Simulation summary

r2SCAN on HSE06 geometries run on monoclinic zirconia (P2_1/c), Mn at the Zr position (Mn_Zr), charge +2, spin 1/2, about C1 symmetry, nucleus: Zr with 7 O at 2.03 to 2.33 Å, 3.94 Å from the atom with the most spin (remark: not checked against measurements; the ground state is unsure; may be spin-contaminated) finished: ⁹¹Zr quadrupole coupling constant C_Q = -46.5 MHz
HSE06 run on ZrSiO4 (I41/amd), P on Si's site next to interstitial H, charge -1, spin 1/2, about C1 symmetry, nucleus: Zr with 8 O at 2.20 to 2.36 Å, with the most spin (remark: not checked against measurements; this charge is never the stable one) finished: ⁹¹Zr quadrupole coupling constant C_Q = -48.2 MHz, η_Q = 0.71
DD-PBE0 on HSE06 geometries run on HfZrO4 (HZO) (Pc), F-La pair (F_O–La_Hf), polar orthorhombic phase, Hf and Zr in alternate (001) planes, charge +1, spin 1/2, on the O site with 1 Hf and 2 Zr at a mean 2.11 Å, about C1 symmetry, nucleus: Zr with 7 O at 2.01 to 2.35 Å, 2.11 Å from the atom with the most spin (remark: a lower, rearranged state exists) finished: ⁹¹Zr quadrupole coupling constant C_Q = -16.1 MHz, Voronoi atomic spin population ρ = -0.011 electrons